DFT results

Compound & Space group & Case & Functional & Remark & Calculated Eg [eV] & experiment \\
\hline
ordered Hf0.5Ti0.5WO4 & Immm & (001) surface plane, 10.3-Å-thick slab & DFT (r2SCAN) & - & 0.00 & - \\
Zr2S3 & R-3 & (11-20) surface plane, 9.2-Å-thick slab & HISS & - & 0.00 & - \\
Ag2Zn3Ga2 & C2/m & (001) surface plane, 13.0-Å-thick slab & GAM & - & 0.00 & - \\
Pd3AuSn2Sb6 & R-3 & (0001) surface plane, 3.8-Å-thick slab & hybrid DFT (HSE06) & - & 0.00 & - \\
WSi2C3 & I-4m2 & (100) surface plane, 9.3-Å-thick slab & DFT (LDA) & - & 0.00 & - \\
Ca4SnO5 & I4 & - & DD-r2SCANH & - & 3.54 & - \\
SrMg2InGe & I4mm & (100) surface plane, 9.1-Å-thick slab & HSEsol & - & 0.00 & - \\
Hf2RuSi2 & C2/m & - & HISS & - & 0.00 & - \\
CaHf4Zn5 & P4/mmm & (101) surface plane, 13.0-Å-thick slab & r2SCAN+SOC & - & 0.00 & - \\
HfTi3Ni4Ga2Bi2 & C2 & - & DFT (r2SCAN) & doubtful & 0.48 & - \\
W2SnS5Te & Cm & 2D sheet, 1-layer slab & HISS & - & 1.04 & - \\
La2AsSb & P4/mmm & - & HISS+SOC & - & 0.00 & - \\
AlInGa4Te3S3 & Cm & - & HSE12s & - & 1.98 & - \\
MnAlB & C2/m & - & hybrid DFT (HSE06) & - & 0.65 & - \\
ScInO & R-3m & (10-11) surface plane, 11.8-Å-thick slab & hybrid DFT (HSE06) & - & 0.00 & - \\
tetragonal H4NBr & - & - & HSE06+D3 & - & 5.67 & - \\
CuZnBi & F-43m & (110) surface plane, 4.4-Å-thick slab & HISS & - & 0.00 & - \\
TiNiSi & P-62m & - & HISS & - & 0.00 & - \\
AuIn & P6_3/mmc & (10-10) surface plane, 7.4-Å-thick slab & HISS+SOC & - & 0.00 & bulk AuIn (phase not stated): band gap = 0 eV (a metal, no gap) \\
MnCoGa & I4mm & (100) surface, 5.9 Å film & hybrid DFT (HSE06) & - & 0.00 & - \\
CoNi3Cu2 & Pmn2_1 & - & hybrid DFT (HSE06) & - & 0.00 & - \\
CaMg2Cu2 & - & film, in (010) orientation,, roughly 9 angstroms thick, using the ordered phase's crystallographic axes & hybrid DFT (HSE06) & - & 0.00 & - \\
CaBe2P2 & P-3m1 & (11-20) surface plane, 9.3-Å-thick slab & hybrid DFT (HSE06) & - & 1.82 & - \\
La3PdGa3Ge2 & P-62m & (10-10) surface, 6.3 Å film & r2SCAN+SOC & - & 0.00 & - \\